When melt-quenched amorphous SiPZrOx (Si:P:Zr = 71:15:14) is calculated with r²SCAN+rVV10 (remark: a learned potential made the glass), the optical dielectric constant is 2.43 and the static dielectric constant is 5.28.

When melt-quenched amorphous HfSiMgOx (Hf:Si:Mg = 57:24:19) is calculated with r²SCAN+rVV10 (remark: a learned potential made the glass), the optical dielectric constant is 3.62 and the static dielectric constant is 14.5.

We ran r²SCAN+rVV10 on melt-quenched amorphous SnGaInZnOx (Sn:Ga:In:Zn = 28:27:27:18) (remark: a learned potential made the glass) and found that its optical dielectric constant is 4.17 and its static dielectric constant is 13.8.

We ran r²SCAN+rVV10 on amorphous Si84Mg16 oxynitride with 30% N (remark: a learned potential made the glass) and found that its optical dielectric constant is 2.83 and its static dielectric constant is 6.32.